Relaxed structures from a DFT study of the gas-phase protolysis AlH(CH3)F + HF → AlHF2 + CH4

They can include metastable forms and fragments. Learned potentials proposed many of the starting structures.

The reactants' complex (1 Al, 1 C, 2 F and 5 H atoms, singlet), relaxed in ωB97X-D3(BJ):
9
pbc="F F F"
Al -0.588 -0.454 0.17
C 0.601 0.975 0.714
H 0.196 1.963 0.434
H 1.603 0.88 0.263
H 0.734 0.985 1.81
F 0.136 -1.977 -0.144
H -2.142 -0.524 0.436
F -0.463 -0.491 -1.913
H -0.077 -1.358 -1.77
